We ran PBE0 on monoclinic H4CrO2Cl2 [C2/m, No. 12] (spins parallel) and found that its computed bandgap energy is 4.22 eV.

When Mo4Ru2NiAl9 [P4mm] is calculated with HSE12s, the computed bandgap energy is 0.00 eV.

We ran PET-OMAD-S+D3(BJ) (machine-learned potential) on rhombohedral Pb2Zn3Se5 [R3m, No. 160] (at 3 GPa) and found that its mean atomic volume is 25.0 Å^3/atom.

When hexagonal NiCo6Pt [P-6m2, No. 187] is calculated with GGA-PBEsol, the density of states within about 0.2 eV of the Fermi energy is 0.704 states/eV per atom, the spin polarization near the Fermi level is -51.44 %, the largest on-site spin moment is 1.682 μ_B, the MAE per atom (> 0 for easy axis) is -0.006 meV atom⁻¹, the volumetric magnetocrystalline anisotropy K_mc (positive for easy axis, negative for easy plane) is -0.083 MJ/m³ and the orbital magnetic moment μ_L of the most magnetic species is 0.066 μ_B.

We ran r²SCAN on CaSn2Se3 [P-3m1] and found that its volumetric mass density is 5.205 g/cm^3, its average distance from each atom to its closest neighbor is 2.999 Å, its a-axis lattice constant is 4.252 Å, its cell parameter along the c axis is 10.48 Å and its average Se-site bond length (6 nearest neighbors) is 3.013 Å.

We ran r²SCAN on rhombohedral Al5As2Sb3 [R-3m, No. 166] (-1% uniaxial strain along [0001]) and found that its mean lateral strain ε_lat is 0.302 %.

We ran HSE on alpha-WB [I41/amd] (at 10 GPa) and found that its density of states within about 0.2 eV of the Fermi energy is 0.222 states/eV per atom.

We ran DFT-LDA on tetragonal NbNi [P4/mmm, No. 123] and found that its density of states within about 0.2 eV of the Fermi energy is 0.936 states/eV per atom and its ⟨v_F⟩ is 4.319 10⁵ m/s.